Computed values

Within DFT (r2SCAN), Ba8Pt4Sc3O18 [Pm-3m] is found to have a saturation magnetisation μ_0M_s of 0.021 T and a spin polarization of the density of states at the Fermi level of -93 %.
Ge1 La3 Pt1 [Pnma] was studied in DFT (r2SCAN), where its saturation magnetisation μ_0M_s equals 0.059 T and its spin polarization of the density of states at the Fermi level equals -6 %.
MoFe14Si [Cmmm] was studied in DFT (r2SCAN), where its saturation magnetisation μ_0M_s equals 2.11 T and its spin polarization of the density of states at the Fermi level equals -28 %.
Within DFT (r2SCAN), Ba2EuUO6 [P21/c] is found to have a saturation magnetisation μ_0M_s of 0.48 T and a spin polarization of the density of states at the Fermi level of 100 %.
VMoAs4 [Cm] was studied in DFT (r2SCAN), where its saturation magnetisation μ_0M_s equals 0.082 T and its spin polarization of the density of states at the Fermi level equals 11 %.
Within DFT (r2SCAN), Ba5 In1 Pd2 [I4/mcm] is found to have a saturation magnetisation μ_0M_s of 0.016 T and a spin polarization of the density of states at the Fermi level of 2 %.
Nb2F5 [Im-3m] was studied in DFT (r2SCAN), where its saturation magnetisation μ_0M_s equals 0.042 T.
GdMnB4 [Pbam] was studied in DFT (r2SCAN), where its saturation magnetisation μ_0M_s equals 1.00 T and its spin polarization of the density of states at the Fermi level equals -26 %.